Calculated properties

reactant complex of the gas-phase silylation Ru(CH2CHCH2)2(cod) + Si2H6 → Ru(CH2CHCH2)(SiH3)(cod) + SiH3CH2CHCH2, singlet; cod: 1,5-cyclooctadiene | ωB97X-D3(BJ) | separation of the silicon and carbon atoms between which the reaction forms a bond: 2.56 Å | Mayer bond index of the Si-C bond that the reaction creates: 0.20
intermediate of the gas-phase reaction Hf(CH3)2Cp2 + Si(OH)3(Si(OH)3) → Hf(Si(OH)3)(CH3)Cp2 + Si(OH)3(CH3), singlet, whose only reacting bonds are the old Si-Si and the new Si-C; second reactant: a molecular model of an oxygen vacancy, which is an Si-Si bond; surface modeled: silica | ωB97X-D3(BJ) | separation of the silicon and carbon atoms between which the reaction forms a bond: 1.88 Å | Mayer bond index of the Si-C bond that the reaction creates: 1.17